DFT results

NaSrAlF6 (P312) by HSE06 => calculated density 3.291 g cm⁻³, lattice parameter a 5.411 Å, lattice parameter c 5.006 Å